DFT results

gas-phase bond cleavage in MoCl$_4$Br⁻ yielding MoCl$_4$ + Br⁻ was studied in ωB97M-V//ωB97X-D3(BJ) (remark: not checked against measurements; far from the other functionals), where its fragmentation energy at 0 K equals 2.19 eV.

the gas-phase dissociation MoOCl(NEt2)⁺ → MoO(NEt2) + Cl⁺ was studied in ωB97M-V//ωB97X-D3(BJ) (remark: not checked against measurements), where its fragmentation energy at 0 K equals 10.12 eV.

Within ωB97M-V//ωB97X-D3(BJ), the gas-phase dissociation ZrEtCl3⁻ → ZrCl3⁻ + C2H5 (remark: not checked against measurements; a ground state's spin is unsure) is found to have a fragmentation energy at 0 K of 2.62 eV.

gas-phase bond cleavage in GeH$_3$I⁻ yielding GeH$_2$I + H⁻ was studied in ωB97M-V//ωB97X-D3(BJ) (remark: not checked against measurements), where its fragmentation energy at 0 K equals 3.35 eV.

Within ωB97M-V//ωB97X-D3(BJ), the gas-phase dissociation SnEt2Cl2⁺ → SnEtCl2 + C2H5⁺ (remark: not checked against measurements) is found to have a fragmentation energy at 0 K of 1.59 eV.

Within ωB97M-V//ωB97X-D3(BJ), the gas-phase dissociation Si(NH2)(OMe)3⁺ → Si(NH2)(OMe)2 + OCH3⁺ (rearranged) (remark: not checked against measurements) is found to have a fragmentation energy at 0 K of 3.48 eV.

Within ωB97M-V//ωB97X-D3(BJ), the gas-phase dissociation HfCl2(NMe2)2⁺ → HfCl2(NMe2)⁺ + NMe2 (remark: not checked against measurements) is found to have a fragmentation energy at 0 K of 3.06 eV.

loss of neutral OH from WCl$_2$(OH)⁻ to form WCl$_2$⁻ in the gas phase was studied in ωB97M-V//ωB97X-D3(BJ) (remark: not checked against measurements; a ground state's spin is unsure), where its fragmentation energy at 0 K equals 3.97 eV.

Within ωB97M-V//ωB97X-D3(BJ), the gas-phase dissociation SiH2(tBu)⁻ → SiH2⁻ + tBu (remark: not checked against measurements) is found to have a fragmentation energy at 0 K of 2.64 eV.

Within ωB97M-V//ωB97X-D3(BJ), the gas-phase dissociation BMe2(NSi2H6)⁻ → BMe2⁻ + NSi2H6 (remark: not checked against measurements; the ion is at best metastable) is found to have a fragmentation energy at 0 K of 4.90 eV.

Within ωB97M-V//ωB97X-D3(BJ), the gas-phase dissociation SnH2Me⁺ → SnH2 + CH3⁺ (remark: not checked against measurements) is found to have a fragmentation energy at 0 K of 4.40 eV.

the gas-phase dissociation IrMe3⁺ → IrMe2 + CH3⁺ was studied in ωB97M-V//ωB97X-D3(BJ) (remark: not checked against measurements), where its fragmentation energy at 0 K equals 4.82 eV.

Within ωB97M-V//ωB97X-D3(BJ), cleavage of free GaCl(NH$_2$)⁺ into Ga(NH$_2$) and Cl with the charge retained on the Cl fragment (remark: not checked against measurements) is found to have a fragmentation energy at 0 K of 7.95 eV.

the gas-phase dissociation PH2(vinyl)⁺ → PH2 + C2H3⁺ was studied in ωB97M-V//ωB97X-D3(BJ) (remark: not checked against measurements), where its fragmentation energy at 0 K equals 3.22 eV.

Within ωB97M-V//ωB97X-D3(BJ), the gas-phase dissociation Ta(NtBu)Br⁺ → TaBr⁺ + NtBu (remark: not checked against measurements) is found to have a fragmentation energy at 0 K of 6.40 eV.

loss of neutral SH from Bi(SH)$_2$⁻ to form Bi(SH)⁻ in the gas phase was studied in ωB97M-V//ωB97X-D3(BJ) (remark: not checked against measurements), where its fragmentation energy at 0 K equals 2.54 eV.

Within ωB97M-V//ωB97X-D3(BJ), the gas-phase dissociation InMeF(dmp)⁻ (rearranged) → InF(dmp)⁻ + CH3 (dmp: 3-dimethylaminopropyl) (remark: not checked against measurements; the ion is at best metastable; a dipole-bound anion wouldn't show in this basis) is found to have a fragmentation energy at 0 K of 1.19 eV.

Within ωB97M-V//ωB97X-D3(BJ), the gas-phase dissociation NiCl2(SMe2)⁺ → NiCl2 + Me2S⁺ (remark: not checked against measurements; a ground state's spin is unsure; spin-contaminated) is found to have a fragmentation energy at 0 K of 0.35 eV.

Within ωB97M-V//ωB97X-D3(BJ), the gas-phase dissociation AlF3(thf)⁺ (in loosely held pieces) → AlF3 + THF⁺ (thf: tetrahydrofuran) (remark: not checked against measurements) is found to have a fragmentation energy at 0 K of 0.30 eV.

Within ωB97M-V//ωB97X-D3(BJ), gas-phase cleavage of the parent ion WO$_2$Cl⁺ into the fragment ion WO$_2$⁺ and atomic Cl (remark: not checked against measurements) is found to have a fragmentation energy at 0 K of 4.09 eV.

Within ωB97M-V//ωB97X-D3(BJ), the gas-phase dissociation nPrNH2⁺ → CH3CH2CH2NH⁺ (rearranged) + H (parent molecule: propylamine) (remark: not checked against measurements) is found to have a fragmentation energy at 0 K of 0.71 eV.

Within ωB97M-V//ωB97X-D3(BJ), the gas-phase dissociation SnHEt3⁺ → SnHEt2⁺ + C2H5 (remark: not checked against measurements) is found to have a fragmentation energy at 0 K of 1.05 eV.

Within ωB97M-V//ωB97X-D3(BJ), the gas-phase dissociation SiHCl2Br⁻ → SiHCl2⁻ + Br (remark: not checked against measurements) is found to have a fragmentation energy at 0 K of 2.17 eV.

Within ωB97M-V//ωB97X-D3(BJ), the gas-phase dissociation Si(NMe2)(OMe)2⁺ → Si(OMe)2⁺ + NMe2 (remark: not checked against measurements) is found to have a fragmentation energy at 0 K of 4.85 eV.

Within ωB97M-V//ωB97X-D3(BJ), the gas-phase dissociation RuCpH(CO)⁻ → RuH(CO)⁻ + Cp (remark: not checked against measurements; a ground state's spin is unsure) is found to have a fragmentation energy at 0 K of 4.14 eV.

Within ωB97M-V//ωB97X-D3(BJ), the gas-phase dissociation BCl(OEt)⁻ (in loosely held pieces) → BCl + OEt⁻ (remark: not checked against measurements) is found to have a fragmentation energy at 0 K of 3.72 eV.

Within ωB97M-V//ωB97X-D3(BJ), the gas-phase dissociation SiH(NMe2)2⁻ → SiH(NMe2)⁻ + NMe2 (remark: not checked against measurements) is found to have a fragmentation energy at 0 K of 3.21 eV.

Within ωB97M-V//ωB97X-D3(BJ), the gas-phase dissociation ZrCpH2⁻ → ZrH2 + Cp⁻ (remark: not checked against measurements) is found to have a fragmentation energy at 0 K of 3.58 eV.

Within ωB97M-V//ωB97X-D3(BJ), the gas-phase dissociation Si(CF3)2⁻ → Si(CF3)⁻ + CF3 (remark: not checked against measurements) is found to have a fragmentation energy at 0 K of 3.60 eV.

Within ωB97M-V//ωB97X-D3(BJ), the gas-phase dissociation c-C5F10⁺ → C5F9 (SMILES F[C]1C(F)(F)C(F)(F)C(F)(F)C1(F)F) + F⁺ (parent molecule: decafluorocyclopentane) (remark: not checked against measurements) is found to have a fragmentation energy at 0 K of 10.48 eV.

Within ωB97M-V//ωB97X-D3(BJ), the gas-phase dissociation Hf(MeCp)2Me(OMe)⁻ → Hf(MeCp)2(OMe)⁻ + CH3 (remark: not checked against measurements; more diffuse functions might bind the anion more; the ion is at best metastable) is found to have a fragmentation energy at 0 K of 2.49 eV.

the reaction Te(SiH$_3$)Cl⁺(g) → TeCl(g) + SiH$_3$⁺(g) was studied in ωB97M-V//ωB97X-D3(BJ) (remark: not checked against measurements), where its fragmentation energy at 0 K equals 2.05 eV.